| Formula | Space group | System | Theory | Remark | Result |
|---|---|---|---|---|---|
| amorphous Ga-Zn-O with Ga:Zn = 2:1 | - | O atom (of a hydroxyl; neighbours Ga at 1.90 Å (which has 4 O), Zn at 1.99 Å (4 O), Zn at 2.19 Å (4 O); H at 1.005 Å; 1.01 Å from the defect) at interstitial H (charge -1; as a hydroxyl; nearest metals Ga at 2.4 Å, Zn at 2.4 Å, Ga at 2.7 Å, Ga at 2.9 Å and Ga at 2.9 Å) | r2SCAN | such values missed their lab check; a learned potential made the glass; metals trap two of the electrons, and in HSE06 such forms are almost never as stable as charge +1; includes a lasting rearrangement of the glass | NQCC C_Q for ¹⁷O -4.08 MHz; EFG tensor asymmetry 0.85 |
| aqueous C5H7NO4²⁻ | - | singlet; ligand, in any protonation state: L-glutamate | B3LYP-D4/C-PCM with no outer waters | - | highest harmonic vibrational frequency 3552 1/cm |
| one added water molecule (whole or as two hydroxyls) in amorphous In-Ga oxide (In:Ga = 3:1) | - | at a site beside a void where it rests at charge 0 as two hydroxyls, with O bonded to In at 2.17 Å, In at 2.21 Å, In at 2.23 Å, and O bonded to Ga at 1.86 Å, Ga at 2.17 Å, Fermi level at the conduction band minimum, against water vapour | r2SCAN | a learned potential made the glass; not checked against measurements, and a related check on crystals missed; without dispersion; one site in one model | formation energy at charge 0 -0.72 eV |
| gas-phase ion-pair formation e⁻ + mmp → CH3OCH2C(O)CH3⁺ + CH3⁻ + e⁻ | - | parent molecule: 1-methoxy-2-methyl-2-propoxyl radical | PBE0-D3(BJ)//ωB97X-D3(BJ) | not checked against measurements | E_th (thermochemical, 0 K) 9.15 eV |
| the reaction Me-amd* + CH3CH2OH* → HMe-amd* + CH3CH2O* on Ru(0001) | - | HMe-amd: N,N'-dimethylacetamidine, Me-amd: N,N'-dimethylacetamidinate | harmonic transition-state theory on r2SCAN+rVV10//rev-vdW-DF2 | the same calculation in rev-vdW-DF2 missed its lab check on barriers | lg(k_f/s⁻¹) at 200 °C, site-normalised, unit coverages 10.0; lg(k_f/s⁻¹) at 300 °C, site-normalised, unit coverages 10.3; lg(k_f/s⁻¹) at 400 °C, site-normalised, unit coverages 10.5; log10 of the reverse rate constant in s⁻¹ at 300 °C, per site at unit coverages 8.5 |
| gaseous Cu(OH) | - | name: hydroxocopper | PBE0-D3(BJ)//ωB97X-D3(BJ) | not checked against measurements | vertical IP 9.18 eV; IP_ad 9.14 eV; EA_v 0.99 eV; electron affinity E(optimized neutral) − E(optimized anion) 1.02 eV; VDE (anion) 1.10 eV |
| Ti_Zn + H near the interface of amorphous HfO2 on amorphous InGaZn4O7 | - | 2.0 Å into the amorphous InGaZn4O7 from interface 1 | HISS | one site in one model; shallow levels aren't counted | equilibrium charge state over the entire bandgap of amorphous InGaZn4O7 3 e |
| hexagonal LaIr5 | P6/mmm, No. 191 | r2SCAN structure | HSE06 | - | mean Fermi velocity v_F 5.53 ×10⁵ m/s |
| aqueous [Si(C6H4NO2)(OH)4]⁻ | - | octahedral, singlet, ligand bound by 1 carboxyl O and 1 ring N; ligand, in any protonation state: picolinate | ωB97M-V/SMD//B3LYP-D4 with no outer waters | - | net atomic charge of silicon from intrinsic atomic orbitals 1.81 e; intrinsic atomic orbital charge on the picolinate ligand -0.49 e; mean IAO fragment charge per hydroxido ligand -0.58 e; IAO partial charge of the most positively charged hydrogen atom 0.386 e |
| otherwise hydrogen-terminated Si(001) 2x1 surface | - | reaction Ge2H6(g) → Ge2H5* + H* (dissociative adsorption; Ge2H5 goes to the Ge atom and H to the Si atom) at the two atoms of one dimer (bare Si and bare Ge), 2.36 nm² cell | RPBE//r2SCAN+rVV10 | not checked against measurements | precursor-state adsorption energy before reaction (negative = bound) 0.07 eV; energy of the product relative to the separated reactants -1.45 eV |
| Gd-doped rocksalt Al0.67Sc0.33N with 8.33% of the cation sites substituted | - | stress-free, one quasi-random Al28Sc16Gd4N48 cell | PBEsol | the same calculation in HSE06 missed its lab check; 4f levels left out | computed VBM–CBM gap (counting any defect levels) 0.81 eV |
| gaseous AuCl(N2) | - | name: chloro(dinitrogen)gold | binary-encounter-Bethe (BEB) theory on Hartree-Fock orbitals with an ωB97M-V threshold | not checked against measurements; Hartree-Fock's electronic state may differ from DFT's | total electron-impact ionization cross section at 12 eV 0.606 Å²; total electron-impact ionization cross section at 15 eV 1.83 Å²; total electron-impact ionization cross section at 20 eV 4.16 Å²; total electron-impact ionization cross section at 30 eV 7.64 Å²; total electron-impact ionization cross section at 50 eV 10.6 Å²; total electron-impact ionization cross section at 70 eV 11.4 Å² |
| cubic GaAs | F-43m, No. 216 | iron replacing gallium at the intrinsic stacking fault on the (111) plane, charge 0 | PBEsol on rescaled r2SCAN geometries (VASP) | not checked against measurements | E_seg at the site nearest the fault plane, negative for binding -0.034 eV |
| hydroxylated m-HfO2(-111) slab with 2.3 singly coordinated and 2.3 bridge-bonded OH groups per nm² of surface | - | Cl atom (in Cl3Ti; bonded to Ti) of the adsorbed product of the step O-H* + TiCl4 → O-TiCl3* + HCl, coverage 0.76 per nm² | r2SCAN ΔSCF on r2SCAN+rVV10 geometries | not checked against measurements; the product may have lower forms | Cl 2p3/2 core-electron binding energy shift (ΔCEBE) relative to Cl bound to Ti in an isolated TiCl4 molecule -2.82 eV; initial-state component of the Cl 2p3/2 binding energy shift with respect to Cl bound to Ti in gaseous TiCl4 -1.76 eV; screening term in ΔE_B(Cl 2p3/2) relative to Ti-bound Cl in TiCl4(g) -1.06 eV |
| β-Si3N4 (0001) with surface densities of 6.0 nm⁻² for NH2 and 6.0 nm⁻² for NH | - | Ga atom (in CH5GaN; bonded to N and C, and to 2 N of the surface) of the adsorbed product of the step N-GaMe2* + NH3 → N-GaMe(NH2)* + CH4 (earlier: GaMe3 binds at N-H and loses Me as CH4), coverage 0.67 per nm² | r2SCAN ΔSCF on r2SCAN+rVV10 geometries | its lab check passed, but had no case like this; its calibration, in a metal, may not carry over; the product may have lower forms | Ga 2p3/2 core-electron binding energy (CEBE) from the adsorbate-free substrate's vacuum level on a scale anchored to one measured line 1120.74 eV |
| TiN(100) (clean surface) | - | CF3COOH adsorbed, 1.16 nm² cell | r2SCAN+rVV10 | - | change in the surface-normal dipole moment per cell on adsorption, positive if its positive end is on the vacuum side -0.63 e Å; adsorption-induced change in work function, ΔW 0.95 eV; adsorption-energy ZPE correction -0.04 eV; entropy change on adsorption (harmonic approximation, 250 °C, 1 bar) -195 J/(mol K) |
| bare Mo(110) | - | reaction MoO2Cl2 → MoO2Cl* + Cl* at a full inhibitor layer of 1,2,4-triazole (bound by triazole → C2H3N3*; 2.6 per nm²), less one molecule per cell,, 1.54 nm² cell, gas at 10 Pa | transition-state theory on rev-vdW-DF2//r2SCAN+rVV10 | not checked against measurements; an upper limit; with estimated vibrations | log10 γ (γ = reaction probability per collision) at 400 °C 0.0 |
| isolated W adatom at the A step of stepped Pt(111) (square microfacet) | - | - | PBEsol | the same calculation in r2SCAN+rVV10 missed its lab check on metal adatoms; one such structure, met by chance | adsorption energy vs. the gas-phase atom in the incorporated or restructured geometry -9.696 eV |
| cubic RuAl | Pm-3m, No. 221 | freestanding [110]-oriented nanowire, 0.57 nm in diameter,, 8 atoms per repeat, as Al4Ru4 | r2SCAN | magnetic here, unlike the bulk, perhaps spuriously; functionals differ widely on its moments; its moments gain little, and may vanish with more k-points | N(E_F) 0.619 states/(eV atom) |
| nitrided SiO2 on Si(001) | - | O atom (bonded to 2 Si at 1.62 to 1.65 Å with an angle of 153°; 3.1 Å from the defect's centre; 0.9 Å into the amorphous SiO2 from the interface) at an N dangling bond (backed by two Si) with S in place of the N (charge 0; 2.1 Å into the amorphous SiO2 from the interface) in a stack | HSE06 ΔSCF | atoms' shifts narrowly missed their lab check; one small model of the interface | ΔBE (O 1s, same atom, with defect minus without) 0.13 eV |
| Dy-doped monoclinic ZrO2 (P21/c) with Dy on 18.8% of cation sites and charge-compensating vacancies on 4.69% of O sites | - | stress-free, one quasi-random Zr26Dy6O61 cell | r2SCAN+rVV10 | - | theoretical density 6.222 g/cm³; effective frequency of the polar phonons 334 1/cm |
| Si | - | substitutional Br atom, charge +1, no free-carrier scattering | r2SCAN + T-matrix and Boltzmann transport | this method missed its lab check on dopants that give free carriers; rough, as its electronic state depends on the k-points | κ_ph (T = 300 K, n_def = 1 × 10¹⁷ cm⁻³) 163 W m⁻¹ K⁻¹; lattice thermal conductivity at 300 K for a defect concentration of 1 × 10¹⁸ cm⁻³ 155 W m⁻¹ K⁻¹; phononic thermal conductivity at 300 K with 1 × 10¹⁹ defects per cubic centimetre 124 W m⁻¹ K⁻¹; k_ph (300 K, defect conc. 1e20 cm⁻³) 62.5 W m⁻¹ K⁻¹ |
| gas-phase oxidative insertion of Ru(tmm)(CO)2 into NH3 to form RuH(NH2)(tmm)(CO)2 | - | tmm: trimethylenemethane | ωB97M-V//ωB97X-D3(BJ) | this method missed its lab check on activation energies | ΔH‡ (298 K, singlet path, vs. separated reactants) 94.7 kJ mol⁻¹ |
| fragmentation of surface-bound CH3C into surface-bound CH3 and a carbon adatom on the silicon-terminated (011) face of MnP-type RhSi (axes chosen so that b < a < c) | - | - | optB88-vdW//rev-vdW-DF2 | not checked against measurements | ΔE_r (each adsorbed species calculated separately) 0.13 eV |